Computed values

Co on Se's site in free-standing monolayer 2H-WSe2
functional: HSE
remark: may be a broken-symmetry spin state; such sites, shapes and spins missed their lab check
N_↑ − N_↓ (q = 0): 1 μ_B

substrate-free 1L 2H-MoTe2 containing an intralayer Si interstitial
functional: HSE
remark: such sites, shapes and spins missed their lab check
N_↑ − N_↓ (q = +1): 1 μ_B
Si–Mo bond length to the nearest neighbor (q = +1): 2.32 angstrom
Bader charge of Si for the defect in charge state +1: 0.67 e
N_↑ − N_↓ (q = 0): 0.0 μ_B
Si–Mo bond length to the nearest neighbor (q = 0): 2.36 angstrom
Bader charge of Si for the defect in charge state 0: 0.86 e

V_O with added N near the a-Al2O3/a-InGa3Zn2O8 interface, 1.1 Å into the amorphous InGa3Zn2O8 from interface 1
functional: HSE
remark: one site in one model
total spin magnetic moment (q = +1): 0.00 μ_B
N–O bond length, the shortest bond of the N atom, in charge state +1: 1.476 angstrom
atomic charge of N in the intrinsic atomic orbital basis, charge state +1: -0.64 e

an As vacancy near the interface of Al2O3 on cation-terminated In0.5Ga0.5As(001), 7.9 Å into the In0.5Ga0.5As from interface 2, the lower cation-terminated (001) face of In0.5Ga0.5As against Al2O3, at a site bonded to 2 Ga + 2 In
functional: HSE
remark: one site in one model
total spin magnetic moment (q = +2): 1 μ_B
d_min(In–In) across the vacancy, q = +2: 3.99 angstrom
largest atomic Hirshfeld spin population, on In, charge state +2: 0.26 μ_B

an O vacancy with added N near the interface of amorphous Al2O3 on amorphous InGaZnO4, 1.6 Å into the amorphous InGaZnO4 from interface 2
functional: HSE
remark: one site in one model
total spin magnetic moment (q = 0): 1 μ_B
N–Zn bond length, the shortest bond of the N atom, in charge state 0: 1.887 angstrom
atomic charge of N in the intrinsic atomic orbital basis, charge state 0: -1.05 e
largest atomic Hirshfeld spin population, on N, charge state 0: 0.74 μ_B

an O vacancy near the interface of SiO2 on Si(001) (model 3), 5.6 Å into the amorphous SiO2 from interface 1, at a site bonded to 2 Si
functional: HSE
remark: one site in one model
total spin magnetic moment (q = +1): 1 μ_B
d_min(Si–Si) across the vacancy, q = +1: 4.80 angstrom
largest atomic Hirshfeld spin population, on Si, charge state +1: 0.69 μ_B

near-interface oxygen vacancy in a-SiO2/a-InGaZnO4, structural model 2, 5.5 Å into the amorphous InGaZnO4 from interface 2, at a site bonded to 3 Ga + 1 In
functional: HSE
remark: one site in one model
total spin magnetic moment (q = +2): 0.00 μ_B
d_min(Ga–Ga) across the vacancy, q = +2: 3.37 angstrom

O-vacancy defect near the interface between Al2O3 and Si(001), 0.2 Å into the amorphous Al2O3 from interface 1, the upper (001) face of Si against Al2O3, at a site bonded to 1 Al + 2 Si
functional: HSE
remark: one site in one model
total spin magnetic moment (q = 0): 0.00 μ_B
d_min(Si–Si) across the vacancy, q = 0: 2.46 angstrom

O_i near the a-HfO2/a-InGaZnO4 interface, 3.9 Å into the amorphous HfO2 from interface 1, bonded to 3 Hf + 1 O at charge +2, bonded to 3 Hf at charge -2
functional: HSE
remark: one site in one model
total spin magnetic moment (q = +2): 0.00 μ_B
nearest-neighbour distance of the O atom (O–O), q = +2: 1.401 angstrom
atomic charge of O in the intrinsic atomic orbital basis, charge state +2: -0.41 e

one NO molecule on free-standing monolayer h-BN with a triangular nine-atom hole (six B and three N) whose 9 rim atoms each carry one H, in its physisorption well on the way in
functional: RPBE-D3(0) on r2SCAN+rVV10 geometries
total magnetic moment: 1 μ_B

O vacancy near the interface of Hf0.5Zr0.5O2/SiO2 on Si(001), 0.8 Å into the amorphous SiO2 from interface 3, the second interface of SiO2 with Hf0.5Zr0.5O2, at a site bonded to 1 Hf + 1 Si + 1 Zr
functional: HSE
remark: one site in one model
total spin magnetic moment (q = +2): 0.00 μ_B
shortest Hf-Zr distance across the vacancy in charge state +2: 3.54 angstrom

Si4O5N2 on (001)-oriented Si, Si dangling bond (backed by three Si, a centre of the Pb family) near the interface, 0.9 Å into the Si from interface 1
functional: HSE
remark: one site in one model
total spin magnetic moment (q = 0): 1 μ_B
nearest-neighbour distance of the Si atom (Si–Si), q = 0: 2.292 angstrom
atomic charge of Si in the intrinsic atomic orbital basis, charge state 0: -0.13 e
largest atomic Hirshfeld spin population, on Si, charge state 0: 0.58 μ_B

interstitial Sn inside the layer in free-standing monolayer 1T-SnS2
functional: HSE
remark: the same atoms are lower as another defect; such sites, shapes and spins missed their lab check
N_↑ − N_↓ (q = +2): 0.0 μ_B
N_↑ − N_↓ (q = +1): 1 μ_B
N_↑ − N_↓ (q = 0): 0.0 μ_B
N_↑ − N_↓ (q = -1): 1 μ_B
N_↑ − N_↓ (q = -2): 0.0 μ_B

SiO2 on Si0.75Ge0.25(110) strained to Si, Si dangling bond (backed by three Si, a centre of the Pb family) near the interface, 0.8 Å into the Si0.75Ge0.25 from interface 2
functional: HSE
remark: one site in one model
total spin magnetic moment (q = +1): 0.00 μ_B
nearest-neighbour distance of the Si atom (Si–Si), q = +1: 2.309 angstrom
atomic charge of Si in the intrinsic atomic orbital basis, charge state +1: 0.14 e

Cl_Zr in free-standing monolayer β-ZrNCl
functional: HSE
remark: the same atoms are lower as another defect; such sites, shapes and spins missed their lab check
N_↑ − N_↓ (q = +2): 1 μ_B
N_↑ − N_↓ (q = +1): 0.0 μ_B
N_↑ − N_↓ (q = 0): 1 μ_B
N_↑ − N_↓ (q = -1): 0.0 μ_B
N_↑ − N_↓ (q = -2): 1 μ_B

N-Si2 dangling bond near the polar Al0.25Ga0.75N/Si3N4 interfaces, 3.4 Å into the amorphous Si3N4 from interface 2, the N face, (000-1), of Al0.25Ga0.75N against Si3N4
functional: HSE
remark: one site in one model
total spin magnetic moment (q = 0): 1 μ_B
N–Si bond length, the shortest bond of the N atom, in charge state 0: 1.741 angstrom
atomic charge of N in the intrinsic atomic orbital basis, charge state 0: -0.82 e
largest atomic Hirshfeld spin population, on N, charge state 0: 0.65 μ_B